{"formula": "MgZnSSe", "sg": "P3m1, No. 156", "case": "(0001)-plane biaxial strain: +1.2%", "xc": "DFT (PBEsol)", "out-of-plane strain ε⊥ for the (0001) orientation [%]": -1.006}